DFT results

Calculations on Ga2AlAsSb2 [I-4m2] with PET-OMat-S (machine-learned potential) yield a volume of 22.3 Å³ per atom. With HSE06+D3(BJ), we obtain for Zr2S2SeTe [P3m1] (+0.5% (0001) biaxial strain) a calculated band gap of 0.00 eV. Calculations on Ru4Al3In9 [P1] (-1.2% (001) biaxial strain) with PBEsol yield a lowest optical phonon at the zone centre (negative if imaginary) of 43.83 cm⁻¹. Calculations on MgCd5Te6 [R3] with HISS+SOC yield a calculated smallest direct gap of 1.844 eV. Calculations on ZrTiS3Se [Cm] with BEEF-vdW yield a volume of 23.8 Å³ per atom. Calculations on SOCl2 [P2_1/m] (at p = 1 GPa) with HSE03 yield a calculated smallest direct gap of 4.478 eV. With PBEsol, we obtain for NaBeN [Cmce] (remark: doubtful) a hole mass (harmonic mean over directions) of 1.980 m_e. Calculations on CaInVF6 [P312] with SevenNet-l3i5 (machine-learned potential) (remark: without LO-TO splitting) yield a highest zone-center phonon of 464 cm⁻¹. Calculations on O1-NiO2 [P-3m1] (shear strain of +4.5% between the [11-20] and [0001] directions) with MACE-MPA-0+D3(BJ) (machine-learned potential) (remark: doubtful: it relaxed to a cell whose proportions differ from the given one's by over 8%) yield an energy relative to the unstrained cell of 3.206 meV/atom and a shear stress of 1.686 GPa. Calculations on YCuSnS3 [P21/m] with r2SCAN yield an electron effective mass of 0.85 electron masses. With HSE06, we obtain for Rb2InSbTe4 [P2/m] a calculated band gap of 0.77 eV. Calculations on Au3PSe4 [I-42m] with PBEsol yield a calculated band gap of 0.00 eV. Calculations on RuNiZnGa [F-43m] with HISS yield a volume of 12.5 Å³ per atom. With PBEsol, we obtain for CaZn5P4 [P-3m1] a formation energy of -0.38 eV per atom. Calculations on KPS [P2_1/m] with r2SCAN yield a formation energy of -0.78 eV per atom. With r2SCAN, we obtain for TaNbMoRh [P4mm] a formation energy of -0.32 eV per atom.